Simulation summary

Formula  Case  Method  Remark  Result
amorphous MoO3 with 4.1 OH per nm² (a model of molybdenum's native oxide)  reaction O-H* + Ru(EtCp)2 → O-Ru(EtCp)* + EtCpH (Ru(EtCp)2 = bis(ethylcyclopentadienyl)ruthenium), 1.46 nm² cell  r²SCAN+rVV10  this method missed its lab check on barriers; one patch of a glass that a learned potential made  apparent barrier (transition state vs. separated reactants) -0.13 eV
surface reaction B2(ads) → 2 B(ads) on Si-terminated MoSi2(112) (tetragonal phase)  -  harmonic transition-state theory on rev-vdW-DF2  this method missed its lab check on barriers; the surface itself rearranges; an adsorbed atom has sunk below the surface; the barrier may be far too high, as the path may not begin at the reactant's lowest pose; only an estimate, as no saddle converged  log10 of the reverse rate constant in s⁻¹ at 300 °C, per site at unit coverages 3.9
gas-phase dissociative electron attachment e⁻ + Hf(OtBu)4 → Hf(OtBu)3 + OtBu⁻  -  r²SCAN-D4//ωB97X-D3(BJ)  not checked against measurements  0 K thermochemical limit for the reaction 3.30 eV
gas-phase dissociative ionization e⁻ + CF3CF2CHF2 → n-C3F7⁺ + H + 2 e⁻  parent molecule: 1,1,1,2,2,3,3-heptafluoropropane  ωB97M-V//ωB97X-D3(BJ)  -  0 K thermochemical limit for the reaction 13.38 eV